Simulation summary

With GGA-PBE, we obtain for Rb$_{\mathrm{Ba}}$ in ordered Ba$_{0.5}$Ca$_{0.5}$Al$_4$ (Cmmm) (on 1 of 4 sublattice sites) a DOS within ~0.4 eV of E$_F$ of 0.285 states/eV per atom. Calculations on an atomically thin sheet of ordered Hf$_3$TaTe$_{0.5}$S$_{0.5}$Se$_7$ with GGA-PBE (remark: doubtful) yield a DOS within ~0.4 eV of E$_F$ of 0.311 states/eV per atom.